| compound | space group | system | method | calculated band gap by G0W0 [eV] |
|---|---|---|---|---|
| ScAlO₃ perovskite | - | - | G0W0@r2SCAN | 7.69 |
| rhombohedral CdAlSbTe | R3m | - | G0W0@r2SCAN | 2.02 |
| trigonal Pb₃TeSe₂ | P3̄m1 | against: GaAs | G0W0@r2SCAN | 0.96 |
| cubic double perovskite Ba₂CaMoO₆ | - | - | G0W0@r2SCAN | 3.89 |